Calculated properties

Ta₂₈HgTe₄Se₄ (P-42m, no. 111) was studied in r2SCAN+rVV10, where its calculated electronic band gap equals 0.00 eV.